{"formula": "KTlOsCl6", "sg": "C2", "xc": "r²SCAN+rVV10", "nearest neighbours (Os–Cl) [Å]": 2.29, "nearest neighbours (K–Cl) [Å]": 3.05, "nearest neighbours (Tl–Cl) [Å]": 3.05}
{"formula": "Eu4MgTi3O12 (europium magnesium titanium oxide)", "sg": "No. 2", "xc": "r²SCAN", "nearest neighbours (Ti–O) [Å]": 1.91, "nearest neighbours (Mg–O) [Å]": 2.04, "nearest neighbours (Eu–O) [Å]": 2.37}
{"formula": "Mg-Pt-Zn compound Mg4Pt2Zn", "sg": "No. 166", "xc": "r²SCAN", "nearest neighbours (Mg–Pt) [Å]": 2.63, "nearest neighbours (Mg–Zn) [Å]": 2.78}
{"formula": "Fr2MnTiS4 (francium manganese titanium sulfide)", "sg": "No. 70", "xc": "r²SCAN+rVV10", "nearest neighbours (Ti–S) [Å]": 2.27, "nearest neighbours (Mn–S) [Å]": 2.37, "nearest neighbours (Fr–S) [Å]": 3.67}
{"formula": "Au4Sn3", "sg": "I-43d", "xc": "r²SCAN", "nearest neighbours (Au–Sn) [Å]": 2.90}
{"formula": "CsHgF2 (cesium mercury fluoride)", "sg": "No. 14", "xc": "r²SCAN", "nearest neighbours (Hg–F) [Å]": 2.14, "nearest neighbours (Cs–F) [Å]": 2.84}
{"formula": "La-Co-Ga compound La8CoGa2", "sg": "No. 12", "xc": "r²SCAN", "nearest neighbours (La–Co) [Å]": 2.98, "nearest neighbours (La–Ga) [Å]": 3.18}
{"formula": "NaGaSeS", "sg": "No. 9", "xc": "r²SCAN+rVV10", "nearest neighbours (Ga–S) [Å]": 2.27, "nearest neighbours (Ga–Se) [Å]": 2.40, "nearest neighbours (Na–S) [Å]": 2.75}